Formula  System  Theory  Remark  Result
amorphous gallium-zinc oxide (2:1 Ga:Zn)  O atom (bonded to 2 Ga and 1 Zn; 2.65 Å from the defect) at an O vacancy with one H 2.0 Å away (charge -1; as H on metal; the missing O was bonded to 2 Ga and 2 Zn; the metals nearest to the vacant site are Ga at 1.5 Å, Zn at 1.6 Å, Ga at 2.0 Å, Zn at 2.7 Å and Zn at 2.8 Å)  HSE06 on r2SCAN geometries  such values missed their lab check; a learned potential made the glass; metals trap two of the electrons  NQCC C_Q for ¹⁷O 5.39 MHz
Ta3N5 with an amorphous structure  reaction Ta-N + H2S → Ta-SH + H-N of one molecule with one Ta-N bond, at one 2.01 Å bond picked for a low transition state and as typical, with the attacked Ta bonded to 5 N, and the leaving N to 3 Ta at angles of 101° and 141° to the bond  PBE0-D3(BJ) on r2SCAN+rVV10 geometries  the same calculation in r2SCAN+rVV10 missed its lab check on reaction energies; a learned potential made the glass; other bonds change too; the search is unsure in glasses with a metal; the molecule falls apart with no barrier; the attacked bond doesn't fully break; includes a lasting rearrangement of the glass  reaction energy relative to the gas-phase molecule and the pristine glass (negative = exothermic) -0.46 eV